r²SCAN gives monoclinic Ga₃RuSr (C2/m) an interband part of Im ε(ω) at a photon energy of 0.5 eV of 8.9, an interband part of Im ε(ω) at a photon energy of 0.75 eV of 12, an interband part of Im ε(ω) at a photon energy of 1 eV of 18, an interband part of Im ε(ω) at a photon energy of 1.25 eV of 18, an interband part of Im ε(ω) at a photon energy of 1.5 eV of 16 and an interband part of Im ε(ω) at a photon energy of 2 eV of 21.

r²SCAN predicts that Ba21Ge2O5 (Fd-3m) has a formation energy of -1.10 eV per atom.

HSE06 gives monoclinic C₁₆H₁₀AgClN₂O₄ (Pc) a computed energy band gap of 2.87 eV.

HSE06 predicts that C-type vanadium(III) metaphosphate (Cc) has a computed energy band gap of 3.33 eV.

r²SCAN predicts that tetragonal GaMg₂Y (P4/mmm) has a product of resistivity and electron mean free path along the least favourable axis of 20.2 ×10⁻¹⁶ Ω m².

HSE06 predicts that trigonal FeO₉Rh₂Sr₄ (P321) has a max abs(m) in Fe atomic spheres of 3.99 Bohr magnetons, a max abs(m) in Rh atomic spheres of 0.39 Bohr magnetons and a max abs(m) in O atomic spheres of 0.15 Bohr magnetons.

r²SCAN gives orthorhombic Ga₃Ni₅Sn₂ (Cmcm) an average QTAIM atomic volume of Ni of 12.7 Å³, an average QTAIM atomic volume of Ga of 14.0 Å³ and an average QTAIM atomic volume of Sn of 17.7 Å³.

r²SCAN+rVV10 predicts that monoclinic C₁₂H₁₂N₄S₂ (P2₁/c) has an n-type DOS effective mass of 2.8 m0, a 300 K effective density of conduction-band states N_C of 1.2e+20 cm^-3, an E_CB2 − E_CB1 of 0.00 eV, a m_h* of 3.3 m0, a density of states effective mass of holes of 4.6 m0 and a N_v at 300 K of 2.5e+20 cm^-3.